{"compound": "vanadium titanium molybdenum oxide V2TiMoO8", "space_group": "Immm", "method": "HSE06", "total magnetic moment per atom [Bohr magnetons per atom]": 0.3}
{"compound": "calcium bismuth fluoride Ca2BiF", "space_group": "P21/c", "system": "(001) surface, thickness t = 10.3 Å", "method": "HSE06", "average nearest-neighbour interatomic distance [angstrom]": 2.532, "geometric slab thickness excluding atomic radii [angstrom]": 8.614, "shortest nearest-neighbor distance [angstrom]": 2.195}
{"compound": "Ga4S4TeSe", "space_group": "Imm2", "method": "vdW-DF3-opt2", "remark": "doubtful: it includes the strain energy of another functional's geometry", "enthalpy of mixing ΔH_mix from the I41md end members Ga2S2Te and Ga2S2Se [meV/atom]": 1.664}
{"compound": "Zr2S3", "space_group": "R-3", "method": "GFN1-xTB (tight binding)", "remark": "doubtful: it relaxed to a cell whose proportions differ from the given one's by over 8%", "density of states N(E) averaged over approximately EF ± 0.4 eV [states/eV per atom]": 2.604}